Simulation summary

compound  system  functional  remark  segregation energy relative to a substitutional site in bulk Mo (negative = favorable segregation) [eV]
Si in the Mo Σ17 (530)[001] symmetric tilt GB (bcc)  substitutional at a Mo site 2.6 Å from the GB plane, one solute per 0.87 nm²  r2SCAN  this method missed its lab check  -0.32